DFT results

compound, space group, case, theory, remark, result
PtCoGe, "P3m1, trigonal", -, DFT-r2SCAN, doubtful: it relaxed to a cell whose proportions differ from the given one's by over 8%; without LO-TO splitting, highest phonon wavenumber at q = 0 (without LO–TO splitting) 280 cm^-1
ordered CSi0.5Ge2.5, "Pm, monoclinic", -, DFT-r2SCAN, -, D_calc 5.187 g cm⁻³; average nearest-neighbour interatomic distance 1.995 Å; unit-cell parameter a 5.144 Å; b 3.583 Å; c 7.213 Å; angle between the a and c axes of the conventional cell 90.14 °
Rh2ZnPdBi8, "I4/mmm, tetragonal", -, DFT-r2SCAN, doubtful, density of electronic states g(E) within roughly 0.4 eV on either side of the Fermi level 0.340 states/eV per atom; ΔH_mix relative to RhPdBi4 (P4/mmm) and RhZnBi4 (P4/mmm) -15.57 meV atom⁻¹
CaFeSbO5, C2/c, "neutral Fe vacancy, 32-atom cell", r2SCAN+rVV10, -, net spin magnetization integrated over the cell 6 μ_B; largest local magnetic moment (spin contribution) 3.796 μ_B